{"compound": "monoclinic Ga2O3", "system": "complex formed by a Be substitutional on Ga and a Si substitutional on Ga, charge 0, on the Ga site with 4 O at 1.84 to 1.87 Å, atom: Be with 4 O at 1.65 to 1.78 Å, part of the defect", "method": "PBEsol ΔSCF on r²SCAN geometries", "remark": "such values missed their lab check, which had only other elements", "core-level Be 1s binding-energy shift (relative to Be on Ga's site at charge -1) [eV]": 0.67}
{"compound": "zincblende GaAs", "system": "complex formed by an As antisite on the Ga site and a Be substitutional on Ga, charge -1, atom: Be with 4 As at 2.29 Å, part of the defect", "method": "HSE06 ΔSCF on r²SCAN geometries", "remark": "such values missed their lab check, which had only other elements; one k-point can split like atoms by about 0.3 eV", "core-level Be 1s binding-energy shift (relative to Be on Ga's site at charge -1) [eV]": 0.02}
{"compound": "zincblende BAs", "system": "complex formed by an As antisite on the B site and a Be substitutional on B, charge -1, atom: Be with 4 As at 2.12 to 2.14 Å, part of the defect", "method": "PBEsol ΔSCF on r²SCAN geometries", "remark": "such values missed their lab check, which had only other elements; one k-point can split like atoms by about 0.3 eV", "core-level Be 1s binding-energy shift (relative to Be on B's site at charge -1) [eV]": 0.22}
{"compound": "ZB InP", "system": "complex formed by a Be substitutional on In and a Si substitutional on In, charge 0, atom: Be with 4 P at 2.22 to 2.37 Å, part of the defect", "method": "PBEsol ΔSCF on r²SCAN geometries", "remark": "such values missed their lab check, which had only other elements; one k-point can split like atoms by about 0.3 eV", "core-level Be 1s binding-energy shift (relative to Be on In's site at charge -1) [eV]": 0.40}
{"compound": "4H-SiC", "space_group": "P63mc", "system": "complex formed by a Be substitutional on Si and a Ga substitutional on Si, 4H polytype, charge -1, on the Si site with 4 C at 1.89 to 1.90 Å, atom: Be with 4 C at 1.82 to 2.20 Å, part of the defect", "method": "PBEsol ΔSCF on r²SCAN geometries", "remark": "such values missed their lab check, which had only other elements; the ground state's spin is unsure", "core-level Be 1s binding-energy shift (relative to Be on Si's site at charge -2) [eV]": 0.74}
{"compound": "cubic diamond (C)", "system": "complex formed by a substitutional As atom and a substitutional Be atom, charge +1, atom: Be with 6 C at 1.64 to 1.95 Å and 1 As at 1.97 Å, part of the defect", "method": "HSE06 ΔSCF on r²SCAN geometries", "remark": "such values missed their lab check, which had only other elements; one k-point can split like atoms by about 0.3 eV", "core-level Be 1s binding-energy shift (relative to Be on C's site at charge -2) [eV]": 8.04}